DFT results

HSE06 on r2SCAN geometries run on amorphous Ga-Zn mixed oxide with a molar Ga-to-Zn ratio of 1:2, O atom (bonded to 2 Ga and 2 Zn at 1.89 to 2.21 Å), defect-free, melt-quenched sample 7 (remark: such values missed their lab check; a learned potential made the glass) finished: quadrupole coupling C_Q of ¹⁷O = -3.15 MHz
rev-vdW-DF2 run on B in place of one Ti atom 0.4 Å below the Si/Ti-terminated TiSi(210) surface, axes b < c < a, B relaxes off the site (remark: this method missed its lab check on pure metals) finished: substitution energy (B taken from gaseous BH3 minus 3/2 H2, Ti returned to solid Ti) = 1.23 eV, segregation energy (from the like site 5.1 Å deep, negative if this site is favored) = -1.43 eV